Computed values

Si0.5Ge0.5(100)-2×1 capped with one F per dimer atom, etch step F2(g) → F (on a further Ge) + F (on its neighbour Ge and a further Ge), with the surface's Ge-Ge parted (the first reaction of F2 near the Si-Ge back bond of (*Ge)(*Si)SiF2; once the site has reacted with 1 F2), initial bonded neighbors of one Si at the site: F 1.59 Å, F 1.59 Å, Si 2.34 Å, Ge 2.38 Å, 1.22 nm² slab cell by r²SCAN+rVV10 (remark: one random arrangement of the alloy; the saddle may be that of another motion) -> F···F separation in the transition state, a bond that is broken 1.42 angstrom, lower limit of the imaginary vibrational frequency at the transition state 87 cm-1